Calculated properties

- the reaction CCC* → C2* + C* on Ru(10-15) precovered with 14.8 O per nm², 1.35 nm² cell: rev-vdW-DF2 (remark: not checked against measurements; the surface itself rearranges; the layer rearranges into a higher form than its reference, and a lower one may exist; the search may have missed a lower arrangement of the layer) reaction energy (each species adsorbed separately) -0.55 eV
- reaction Co(iPr-amd)2* → Co(iPr-amd)* + iPr-amd* on Si-terminated CoSi2(111) precovered with 6.1 H per nm², 1.49 nm² cell, iPr-amd: N,N'-diisopropylacetamidinate: rev-vdW-DF2 (remark: the barrier may be far too high, as the path may not begin at the reactant's lowest pose; a lower path may have been missed) Co-N distance in the transition state (breaking bond) 2.70 Å, magnitude of the transition state's imaginary frequency (rigid slab) 64 cm-1, net Bader charge on the adsorbate in the transition state -0.99 e, zero-point correction to the forward barrier 0.00 eV